DFT results

MACE-MPA-0 (machine-learned potential) gives a (010)-oriented surface of C54 titanium disilicide (film 6.1 angstroms in thickness) a surface energy per unit area of 1.98 J/m^2.
r2SCAN predicts that a (11-20)-oriented surface of ordered InAs0.5Sb0.5 (P3m1) (film 8.9 angstroms in thickness) (remark: doubtful: it includes the strain energy of another functional's geometry) has a surface energy per unit area of 0.39 J/m^2.